DFT results

| Formula | Symmetry | Method | Remark | Result | measured |
|---|---|---|---|---|---|
| mu-Nb₆Co₇ | R3̄m, No. 166 | GGA-PBE | - | formation enthalpy -0.18 eV per atom | - |
| CoMoO(PO₄) | Pnma, No. 62 | r²SCAN+U | - | formation enthalpy -2.08 eV per atom | - |
| Li4Ni3Mn3O10 | P-1 | r²SCAN+rVV10 | - | theoretical band gap Eg 1.08 eV | - |
| Mg₇Al₂O₁₀ | P2/m, No. 10 | r²SCANh | - | formation enthalpy -3.06 eV per atom | - |
| CaMgCdAs2 | P3m1 | r²SCAN | - | magnetic moment per atom 0.00 μ_B/atom | - |
| BaIn₂ | Imma, No. 74 | r²SCAN | - | volume per atom 32.6 Å3/atom | - |
| Na₄Mg(C₂)(CN₂)₂ | I4mm, No. 107 | r²SCAN | - | ρ 2.33 g/cm^3; energy relative to competing phases 91 meV atom⁻¹; cohesive energy of the solid 4.68 eV per atom | - |
| Na4BeO3 | Imm2 | HSE06 | - | theoretical lowest direct bandgap 3.45 eV; ρ 2.51 g/cm^3; energy relative to competing phases 226 meV atom⁻¹ | - |
| Mg₃Pd₄Au₃Sn₂ | P3̄m1, No. 164 | r²SCAN | - | bulk modulus B0 122 GPa | - |
| LiCrVTe₃ | R3̄, No. 148 | r²SCAN+rVV10 | - | volume per atom 22.9 Å3/atom | - |
| Cu2BeI4 | I-4 | HSE06+D3 | - | formation enthalpy -0.42 eV per atom | - |
| Mn₃ZnC | Pm3̄m, No. 221 | r²SCAN | - | modulus of rigidity 92.5 GPa; elastic modulus 221 GPa | - |
| U2Zr2C3N | R-3m | r²SCAN | the magnetic order is undecided | magnetic moment per atom 0.07 μ_B/atom | - |
| Rb₂LiScF₆ | Fm3̄m, No. 225 | GGA-PBE | - | formation enthalpy -3.32 eV per atom | - |
| lead chloride | Fm3̄m, No. 225 | DD-RSH-CAM with spin-orbit coupling | - | theoretical band gap Eg 4.52 eV | PbCl2 (orthorhombic, Pnma): band gap = 4.86 eV (5 K, from n=1 and n=2 excitons, assumed hydrogenic, exciton series) |
| NaZr₂VF₁₁ | C2/m, No. 12 | r²SCAN | - | maximum on-site magnetic moment 2.24 μ_B; spontaneous magnetization 0.00 T; E(lowest non-FM order) − E(FM) -1 meV per magnetic atom | - |